r2SCAN with hybrid band edges predicts that a-Al0.9La0.1O1.5 deposited on 4H-SiC (remark: a learned potential made the glass; this method failed a lab check: barrier for electrons) has a ΔEc (barrier for electrons) of 1.269 eV.
r2SCAN with HSE06 band edges predicts that ZrBi on SiGe(001) (remark: this method failed its lab check) has an electron Schottky barrier of 0.37 eV and a hole Schottky barrier of 0.66 eV.
r2SCAN+rVV10 with HSE06 band edges predicts that PdTe(10-10) on top of RbTmS2(10-14) (remark: this method failed a lab check: a barrier's change between two metals on one substrate; 4f levels left out) has an electron Schottky barrier of 2.40 eV and a hole Schottky barrier of 0.79 eV.
r2SCAN+rVV10 with HSE06 band edges gives TaC(100) on top of YNiSb(100) (remark: this method failed a lab check: a barrier's change between two metals on one substrate) an electron Schottky barrier of 0.16 eV and a hole Schottky barrier of 0.24 eV.
r2SCAN with HSE06 band edges gives La2Ni3/AlGaN2(10-10) (remark: this method failed its lab check) an electron Schottky barrier of 2.33 eV and a hole Schottky barrier of 1.86 eV.
r2SCAN with HSE06 band edges predicts that SrSi/ZnS(110) (remark: this method failed its lab check) has an electron Schottky barrier of 0.96 eV and a hole Schottky barrier of 2.40 eV.
r2SCAN+rVV10 with HSE06 band edges gives Cu(111) on YAlO3(001) an electron Schottky barrier of 3.36 eV.
HSE06 predicts that Ge in place of Si at the interface of C49-TiSi2(131) on Si(111) (1.3×10¹⁴ per cm²) (remark: an idealized interface; the same calculation in r2SCAN failed its lab check) has a ΦBn of 0.88 eV and a p-type Schottky barrier height of 0.27 eV.
r2SCAN with HSE06 band edges gives Ni2In3/GaN(0001) (remark: this method failed its lab check) an electron Schottky barrier of 0.81 eV and a hole Schottky barrier of 2.34 eV.
r2SCAN+rVV10 with HSE06 band edges predicts that Rh(110) on top of Cs2PtC2(10-10) (remark: this method failed a lab check: a barrier's change between two metals on one substrate) has an electron Schottky barrier of 1.48 eV and a hole Schottky barrier of 0.04 eV.
r2SCAN+rVV10 with HSE06 band edges gives the 1L-GeSe/Ti(0001) interface (remark: the sheet didn't stay whole; this method failed a lab check: a barrier's change between two contacts, against spectra) an electron Schottky barrier of 1.127 eV and a hole Schottky barrier of 0.743 eV.
r2SCAN with hybrid band edges predicts that a-Y0.6Si0.4O1.24N0.31 deposited on 4H-SiC (remark: a learned potential made the glass; this method failed a lab check: barrier for electrons) has a ΔEc (barrier for electrons) of 1.00 eV.
HSE06 gives Pt_Ti at the TiN(001)/InP(001) interface (1.43×10¹⁴ cm⁻²) (remark: the Fermi level reaches a band edge; an idealized interface; the same calculation in r2SCAN failed its lab check on Si and Ge) a ΦBn of -0.23 eV and a p-type Schottky barrier height of 1.58 eV.
r2SCAN with HSE06 band edges predicts that Hf2Si/Ga2AsSb(001) (remark: this method failed its lab check) has an electron Schottky barrier of 0.02 eV and a hole Schottky barrier of 0.39 eV.
r2SCAN+rVV10 with HSE06 band edges predicts that Ir(001) on corundum-structured Ga2O3(11−20) has an electron Schottky barrier of 0.93 eV. Measurements on Ir on Ga2O3 (β) find a Schottky barrier for electrons of 1.29 eV (n-type, e-beam evaporated contact, ideality factor 1.45, I-V).
r2SCAN+rVV10 with HSE06 band edges gives monolayer α-In2Se3 (octahedral In down) on Ti3C2Cl2 (remark: this method failed a lab check: a barrier's change between two contacts, against spectra) an electron Schottky barrier of -0.189 eV and a hole Schottky barrier of 1.727 eV.
r2SCAN+rVV10 with HSE06 band edges predicts that Au(111) on GaPO4(01−12) (berlinite structure) has an electron Schottky barrier of 2.37 eV.
r2SCAN with HSE06 band edges predicts that Rh2Sn/H-terminated diamond(001) (remark: this method failed its lab check) has an electron Schottky barrier of 4.92 eV and a hole Schottky barrier of 0.37 eV.
r2SCAN+rVV10 with HSE06 band edges gives Os(0001) on top of AgCoO2(0001) (remark: this method failed a lab check: a barrier's change between two metals on one substrate) an electron Schottky barrier of 1.48 eV and a hole Schottky barrier of 1.32 eV.
r2SCAN+rVV10 with HSE06 band edges predicts that monolayer MoS2 on Ti(0001) (remark: this method failed a lab check: a barrier's change between two contacts, against spectra) has an electron Schottky barrier of 0.815 eV and a hole Schottky barrier of 1.263 eV.
r2SCAN with HSE06 band edges gives ZrGa/diamond(001) (remark: this method failed its lab check) an electron Schottky barrier of 3.95 eV and a hole Schottky barrier of 1.35 eV.
r2SCAN with hybrid band edges gives amorphous Ca0.8La0.2O1.1 on Si (remark: a learned potential made the glass; this method failed its lab check) a ΔEc (barrier for electrons) of 1.241 eV and a ΔEv (barrier for holes) of 2.318 eV.
r2SCAN with HSE06 band edges predicts that PdSn4/InAlP2(001) (remark: this method failed its lab check) has an electron Schottky barrier of 1.12 eV and a hole Schottky barrier of 1.11 eV.
r2SCAN+rVV10 with HSE06 band edges predicts that Pnma Co2Si(100) on Pnma SrZnO2(100) (remark: this method failed a lab check: a barrier's change between two metals on one substrate) has an electron Schottky barrier of 1.48 eV and a hole Schottky barrier of 2.37 eV.